DFT results

Within HSE06, MnAl (Pm-3m) (+1.6% biaxial strain in the (110) plane) is found to have a net magnetic moment μ of 1.84 μ_B/atom.
Within PBEsol, TaNi2Ge3 (P4/mmm) is found to have a DOS within ~0.4 eV of EF of 0.582 states/eV per atom and a max. Γ phonon freq. (computed cell) of 226.2 cm^-1.
Ag2SnSb (R3m) was studied in PBEsol, where its basal-plane ρλ equals 14.46 10⁻¹⁶ Ω m² and its out-of-plane (c-axis) ρλ product equals 9.791 10⁻¹⁶ Ω m².
ordered GaP0.5As0.25Sb0.25 (P-42m) (on the lattice of In4P2AsSb) was studied in TASK (remark: doubtful: so small a gap may close between the k-points), where its calculated bandgap energy equals 0.03 eV.
Within PET-MAD-S 1.6 (machine-learned potential), ordered Ta0.5Nb2.5Mo2Rh (I4/mmm) is found to have a GH of 76.43 GPa, a modulus of elasticity (Hill average) of 201.1 GPa, a max. Γ phonon freq. (computed cell) of 251.2 cm^-1, an enthalpy of mixing ΔH_mix from the P4/mmm end members Ta3Mo2Rh and Nb3Mo2Rh of -6.621 meV atom⁻¹, a ν_VRH of 0.316 and a longitudinal sound velocity vl (polycrystalline) of 5.233 km/s.
Within r2SCAN, Cd7Se5Te2 (R3m) is found to have a formation energy per atom of -0.69 eV atom⁻¹.
Within r2SCAN, B7N5P2 (I-4m2) (remark: doubtful) is found to have a hole effective mass mh* harmonically averaged over directions of 0.411 mₑ.
Nb3W5 (Im-3m) was studied in LDA, where its bulk modulus equals 279 GPa.
TaRhCo (P63/mmc) was studied in r2SCAN, where its cell volume per atom equals 13.7 A^3/atom.
Within r2SCAN, Ag3Hg2In3Te8 (P-4) is found to have a cell volume per atom of 34.4 A^3/atom.
Within optB88-vdW, AuGeSeS2 (C2/m) is found to have a calculated bandgap energy of 0.00 eV.
LiLuC2O6 (R-3) (+0.8% uniaxial strain along [0001]) was studied in CAM-B3LYP, where its calculated bandgap energy equals 9.90 eV.
InAlSe3 (C2/m) was studied in rVV10, where its hole effective mass mh* harmonically averaged over directions equals 0.920 mₑ.
Within DSH, KTlS3 (Cmc2_1) (+2.25% shear strain between [001] and [010]) is found to have a calculated direct band gap of 2.359 eV.
Within PBEsol, Ti2TaCd (Fm-3m) is found to have a DOS within ~0.2 eV of EF of 1.148 states/eV per atom, an average vF of 2.645 10⁵ m/s, a GH of 37.15 GPa, a modulus of elasticity (Hill average) of 102.1 GPa, a single-crystal elastic constant C11 of 164.7 GPa and a single-crystal elastic constant C12 of 121.6 GPa.
GaB2N2P (I-4m2) was studied in PBEsol (remark: without LO-TO splitting), where its highest Γ-point phonon frequency equals 926 cm^-1.